{"formula": "gallium monotelluride (GaTe)", "sg": "No. 160", "case": "nanosheet, N = 3 layers", "xc": "rev-vdW-DF2", "remark": "doubtful", "electron affinity [eV]": 4.36}
{"formula": "Mo4Se5S3", "sg": "Cm", "case": "sheet, 2 layers", "xc": "r2SCAN+D3(BJ)", "remark": "doubtful", "electron affinity [eV]": 4.01}
{"formula": "C1 S1 Si1 Zn1", "case": "film with its surfaces parallel to the (11-20) planes, slab thickness of about 8 Å, indexed in the ordered cell, S atoms nearest the surface replaced with Te", "xc": "HSE06@PBE", "electron affinity [eV]": 3.54}
{"formula": "ordered Hf0.5Zr0.5O2(100) surface", "sg": "No. 59", "case": "thickness t = 5.4 Å", "xc": "PBE", "electron affinity [eV]": 2.20}
{"formula": "double perovskite barium yttrium tantalate(110) surface", "sg": "No. 225", "case": "thickness t = 6.0 Å", "xc": "PBE", "electron affinity [eV]": 2.84}
{"formula": "stishovite (silicon(IV) oxide)", "sg": "No. 136", "case": "(001) face, thickness t = 4.0 Å", "measured": "SiO2 (amorphous): electron affinity 0.9 eV (300 K, approximate)", "xc": "HSE06@PBE", "electron affinity [eV]": 4.55}
{"formula": "InAlSb2", "sg": "R3m", "case": "(11-20) surface, 11.1 Å film", "xc": "HSE06@PBE", "electron affinity [eV]": 3.92}
{"formula": "As1 Ga3 P1 Sb1(11-20) surface", "sg": "No. 156", "case": "thickness t = 4.1 Å", "xc": "PBE+D3(BJ)", "electron affinity [eV]": 3.47}
{"formula": "ordered Sb2Se0.5Te2.5(010) surface", "sg": "No. 12", "case": "thickness t = 4.2 Å", "xc": "r2SCAN", "electron affinity [eV]": 3.55}
{"formula": "perovskite lanthanum lutetium oxide(100) surface", "case": "thickness t = 6.0 Å", "xc": "PBE+D3(BJ)", "electron affinity [eV]": 2.18}
{"formula": "rutile-type zirconium oxide(100) surface", "case": "thickness t = 12.3 Å", "measured": "ZrO2 (phase not stated): electron affinity 2.5 eV", "xc": "HSE06@PBE", "electron affinity [eV]": 3.12}
{"formula": "beta-Si3N4", "sg": "P63/m", "case": "(0001) surface, 4.4 Å film", "measured": "Si3N4 (amorphous): electron affinity 2.1 eV", "xc": "HSE06@PBE", "electron affinity [eV]": 4.15}
{"formula": "B2 P1 Sb1(11-20) surface", "sg": "No. 156", "case": "thickness t = 6.9 Å", "xc": "revPBE", "electron affinity [eV]": 4.12}
{"formula": "In1 O4 Sc1 Zn1(11-20) surface", "sg": "No. 160", "case": "thickness t = 8.6 Å", "xc": "PBE", "electron affinity [eV]": 3.61}
{"formula": "zinc-blende aluminium arsenide(110) surface", "sg": "No. 216", "case": "thickness t = 12.2 Å", "measured": "AlAs (F-43m): electron affinity 3.5 eV (approximate value)", "xc": "PW91", "electron affinity [eV]": 4.32}
{"formula": "sodium bismuth tetrafluoride (NaBiF4)", "sg": "No. 166", "case": "(11-20) face, thickness t = 4.1 Å", "xc": "PBE", "electron affinity [eV]": 2.48}
{"formula": "Pt2Pd2Se4TeS3", "case": "sheet", "xc": "PBE", "remark": "doubtful", "electron affinity [eV]": 4.13}
{"formula": "lead difluoride (PbF2)", "sg": "No. 225", "case": "(111) face, thickness t = 10.4 Å", "xc": "HSE06", "electron affinity [eV]": 2.13}
{"formula": "ordered Ga0.5Al0.5N(11-20) surface", "sg": "No. 156", "case": "thickness t = 4.7 Å", "xc": "PBE+D3", "electron affinity [eV]": 3.83}
{"formula": "muriate of potash (KCl)", "case": "film with its surfaces parallel to the (110) planes, ~11 Å thick, outermost K replaced by Ag", "xc": "revPBE", "electron affinity [eV]": 4.07}
{"formula": "Al2 As1 Ga3 Sb4(010) surface", "sg": "No. 8", "case": "thickness t = 4.3 Å", "xc": "SCAN", "electron affinity [eV]": 3.80}
{"formula": "ordered CdS0.5Se0.5(110) surface", "sg": "No. 123", "case": "thickness t = 11.0 Å", "xc": "PBE+D3", "electron affinity [eV]": 5.05}
{"formula": "cadmium diiodide (CdI2)", "case": "nanosheet, biaxial strain ε∥ = +2.25%", "xc": "PBE", "electron affinity [eV]": 3.82}
{"formula": "Bi2 Sb1 Sc1 Se2 Te4", "sg": "No. 6", "case": "nanosheet, layer number N = 1", "xc": "HSE06", "remark": "doubtful", "electron affinity [eV]": 4.32}
{"formula": "ordered GaTe0.5Se0.5", "sg": "No. 160", "case": "nanosheet, N = 2 layers", "xc": "LDA", "remark": "doubtful", "electron affinity [eV]": 4.05}
{"formula": "Ga1 In1 O3(0001) surface", "sg": "No. 148", "case": "thickness t = 14.1 Å", "xc": "r2SCAN", "electron affinity [eV]": 3.89}
{"formula": "Bi1 Ge1 Sb1 Se4", "case": "nanosheet", "xc": "r2SCAN", "remark": "doubtful", "electron affinity [eV]": 4.69}
{"formula": "YSc3InN5", "sg": "Imm2", "case": "(010) surface, 4.6 Å film", "xc": "r2SCAN", "electron affinity [eV]": 2.28}
{"formula": "Ge1 N4 Si2(010) surface", "sg": "No. 11", "case": "thickness t = 4.4 Å", "xc": "PBE+D3", "electron affinity [eV]": 5.24}
{"formula": "Al1 Ca1 La1 O4(100) surface", "sg": "No. 107", "case": "thickness t = 9.3 Å", "xc": "HSE06@PBE", "electron affinity [eV]": 1.40}
{"formula": "Ge3 S1 Se1 Te1(010) surface", "sg": "No. 8", "case": "thickness t = 6.0 Å", "xc": "LAK", "electron affinity [eV]": 4.14}
{"formula": "Hf2ZrTiO8", "sg": "Cmm2", "case": "(010) surface, 10.2 Å film", "xc": "PBE", "electron affinity [eV]": 5.35}